DFT results

Formula	Theory	Remark	Binding energy of the complex (isolated defects minus complex) for neutral pair from neutral constituents [eV]
neighbouring Nb_Mo + Cl_S defect pair in a free-standing 2H-MoS₂ monolayer	r²SCAN+rVV10	not checked against measurements	1.75
freestanding hexagonal BN monolayer with one B atom replaced by Zn and one H atom adsorbed next to it	rev-vdW-DF2	depends on the cell's size; not checked against measurements	3.99
complex of two neighboring O_Te defects, one in each Te plane, in free-standing single-layer 2H-MoTe₂	rev-vdW-DF2	not checked against measurements	0.32
Te_S–V_S complex with both defects in the same S plane of free-standing monolayer 2H-WS₂	HSE06	not checked against measurements	0.06